Computed values

| crystal | system | functional | remark | defect formation energy at the electrode Fermi level, referenced to F2 and O2 molecules [eV] |
|---|---|---|---|---|
| F_O in the TiN(001)–m-HfO2(010)–TiN(001) capacitor stack | within the monoclinic HfO2 layer, d = 7.3 Å from the electrode's outermost plane, interface 1, 3 Hf neighbours, 9.4×10¹³ cm^-2 | LAK | one site in one model; not checked against measurements | 0.58 |
| F on O's site in a stack of amorphous ZrO2 between TiN(001) electrodes with 5.2 more O per nm² | 1.9 Å from the electrode's outer plane at interface 1, at a site bonded to 1 Ti + 2 Zr, 8.6×10¹³ per cm² | DFT-HSE06 | one site in one model; not checked against measurements | -0.32 |